Cu2NiPS4 (space group I-4) was studied in DFT (r2SCAN), where its electric field gradient Vzz at Ni equals -13.3 ×10²¹ V/m², its EFG asymmetry parameter η at the Ni site equals 0.15, its abs(CQ) for Ni equals 52.1 MHz, its Ni NQR frequency ν_NQR (highest line) equals 26.1 MHz, its electric field gradient Vzz at P equals -0.57 ×10²¹ V/m² and its EFG asymmetry parameter η at the P site equals 0.06.

Within DFT (r2SCAN), Fe2Pt4Cu3 (space group C2/m) is found to have an electric field gradient Vzz at Fe of 2.52 ×10²¹ V/m² and an EFG asymmetry parameter η at the Fe site of 0.63.